compound & symmetry & method & zero-frequency electronic refractive index & high-frequency dielectric constant & index of refraction n for 589 nm light & birefringence Δn at long wavelengths & double refraction for 589 nm light & Abbe number (ν$_{d}$) \\
\hline
Rb$_{2}$PaI$_{2}$Br$_{4}$ & I4/mmm & r2SCAN+rVV10 shifted to the HSE06 gap & 1.78 & 3.16 & 1.81 & 0.030 & 0.035 & 34 \\
Cs$_{2}$BeSiS$_{4}$ & Fddd & r2SCAN+rVV10 shifted to the HSE06 gap & 1.94 & 3.76 & 1.99 & 0.084 & 0.092 & 29 \\